4H-SiC, Sc–P defect pair (Sc_Si–P_C), 4H polytype, charge +1, spin 1/2, on the quasi-cubic site of C and the quasi-cubic site of Si, about Cs symmetry, nucleus: Si with 4 C at 1.86 to 1.88 Å, 1.86 Å from the atom with the most spin, mean of 2 alike / DD-PBE0 on HSE06 geometries (remark: the isotropic part lacks core polarization) / isotropic ²⁹Si hyperfine coupling a: 25.6 MHz / axial ²⁹Si hyperfine coupling b (A∥ = a + 2b): 0.50 MHz